With DD-PBE0 on HSE06 geometries, we obtain for substitutional Al on the La site next to a vacant O site in hexagonal La₂O₃ in P3̄m1 (charge -2, spin 1, on the O site with 4 La at a mean 2.39 Å, about C1 symmetry, nucleus: La with 6 O at 2.35 to 2.84 Å, 3.83 Å from the atom with the most spin) (remark: hardly checked against measurements for such a metal; the ground state is unsure; probably depends on the cell's size; the orbital term is left out, and may be large; the isotropic part lacks core polarization) an isotropic hyperfine constant a_iso of ¹³⁹La of 57.4 MHz and an anisotropic HF constant b of ¹³⁹La (defined by A∥ = a + 2b) of 2.92 MHz.